| Compound | Space group | Case | Theory | Result |
|---|---|---|---|---|
| h-boron nitride | P6$_{3}$/mmc, No. 194 | Al-on-B substitution complexed with a Si-on-B substitution, at the measured lattice, charge 0, spin 1/2, about C1 symmetry, nucleus: B with 3 N at 1.43 to 1.46 Å, 2.62 Å from the atom with the most spin | hybrid DFT (HSE06) | quadrupole coupling eQVzz/h of ¹¹B 3.70 MHz; field-gradient asymmetry η 0.01; net spin on the atom (in its Voronoi cell) 0.004 electrons; net p spin on the atom (in its PAW sphere) 0.001 electrons |
| w-aluminium nitride | - | B-on-Al substitution complexed with a C-on-N substitution, charge 0, spin 1/2, about C1 symmetry, nucleus: B with 1 C at 1.65 Å and 3 N at 1.66 to 1.69 Å, part of the defect, 1.65 Å from the atom with the most spin | r2SCAN on HSE06 geometries | quadrupole coupling eQVzz/h of ¹¹B -1.15 MHz; net spin on the atom (in its Voronoi cell) -0.012 electrons |